DFT results

Calculations on a (1 1 0) slab of CoFe8 (I4/mmm) with r2SCAN yield a surface energy γ of 2.57 J/m^2.
Calculations on a (1 1 2) slab of AlCo2Gd2 (Immm) with r2SCAN yield a surface energy γ of 1.25 J/m^2.
With r2SCAN+rVV10, we obtain for the (111) surface of Pb4Se3S (P4/mmm) a surface energy γ of 0.39 J/m^2.
Calculations on a (1 0 2) slab of NiLaAs2 (P4/nmm) (NM calculation) with r2SCAN+rVV10 yield a surface energy γ of 1.04 J/m^2.